{"formula": "amorphous Ga2O3 (a-Ga2O3)", "case": "Ga atom (bonded to 4 O at 1.81 to 1.92 Å) (the lower in coupling of 2 such), defect-free, melt-quenched sample 8", "xc": "r2SCAN", "remark": "such values missed their lab check; a learned potential made the glass; the sign means little, as η is near 1", "⁷¹Ga quadrupolar coupling constant C_Q [MHz]": -17.8, "EFG asymmetry parameter η": 0.91}
{"formula": "amorphous Ga-Zn oxide (Ga:Zn = 5:1)", "case": "Ga atom (bonded to 5 O; to 4 O without the defect; 2.81 Å from the defect) at interstitial H (charge +1; as a hydroxyl; nearest metals Ga at 2.3 Å, Ga at 2.8 Å, Ga at 2.9 Å, Zn at 2.9 Å and Ga at 3.1 Å)", "xc": "HSE06 on r2SCAN geometries", "remark": "such values missed their lab check; a learned potential made the glass", "⁷¹Ga quadrupolar coupling constant C_Q [MHz]": -35.3}
{"formula": "amorphous 1:4:1 indium-gallium-zinc oxide", "case": "Ga atom (bonded to 4 O; 3.39 Å from the defect) at an O vacancy holding one H (charge -1; as H on metal; the missing O was bonded to 1 In and 2 Ga; nearest metals Ga at 1.8 Å, Ga at 2.0 Å, In at 2.5 Å, Zn at 3.3 Å and Ga at 3.4 Å)", "xc": "HSE06 on r2SCAN geometries", "remark": "such values missed their lab check; a learned potential made the glass; it may ionize in a larger cell; metals trap two of the electrons, and in HSE06 such forms are almost never as stable as charge +1", "⁷¹Ga quadrupolar coupling constant C_Q [MHz]": 28.0}
{"formula": "amorphous In-Ga mixed oxide with a molar In-to-Ga ratio of 1:5", "case": "Ga atom (bonded to 4 O at 1.83 to 1.86 Å), defect-free, melt-quenched sample 5", "xc": "r2SCAN", "remark": "such values missed their lab check; a learned potential made the glass", "⁷¹Ga quadrupolar coupling constant C_Q [MHz]": 11.3, "EFG asymmetry parameter η": 0.71}